Calculated properties

Formula; Space group; Case; Method; Result; measured
tetragonal strontium titanium oxide; I4/mcm; -; DFT (PBE); formation energy -3.1 eV/atom; SrTiO3 (Pm-3m): formation enthalpy = -3.4839 eV/atom (298 K)
Li2TiO3; C2/c; -2.4% biaxial strain in the (001) plane, other dimensions held; optB88-vdW; mean electron effective mass 0.99 m_e; -